Computed values

Formula  System  Method  Remark  Result
unsupported 5-cation-layer ZrO₂ (001) slab cleaved from the monoclinic P21/c phase  before adsorption  HSE06 on r²SCAN+rVV10 geometries  not checked against measurements  γ_surf (mean of both faces) 1.5 J/m²; energy with respect to the bulk monoclinic (P21/c) phase 492.9 meV per cation; magnitude of the vacuum-level step across the film 0.01 eV
vacuum-separated HfO₂ (112) slab containing 8 cation planes and constructed from the tetragonal structure (space group P42/nmc)  Miller indices referred to a 3.6 × 3.6 × 5.2 Å cell, 1 H₂O adsorbed per 36 Å² surface cell on each side  r²SCAN on r²SCAN+rVV10 geometries  the same calculation in r2SCAN+rVV10 missed its lab check; it may have no barrier to the lower form; only metastable  γ_surf (mean of both faces, relative to the crystal and free H2O at 0 K) 0.7 J/m²; ΔE_ads per H₂O vs. the bare slab (exothermic if negative) -2.636 eV
free-standing (001) slab of polar orthorhombic (Pca21) Hf₀.₅Zr₀.₅O₂ with 6 cation layers  P along c, Hf and Zr ordered on alternate planes, 1×2 in-plane supercell, transfer of 1 O²⁻ per 53 Å² from the negative side to the positive side  HSE06 on r²SCAN+rVV10 geometries  not checked against measurements; it may have no barrier to the lower form; only metastable  γ_surf (mean of both faces) 1.8 J/m²; energy with respect to the bulk monoclinic (P21/c) phase 557.4 meV per cation; E_vac at the face with positive polarisation charge referenced to E_vac at the face with negative polarisation charge -0.61 eV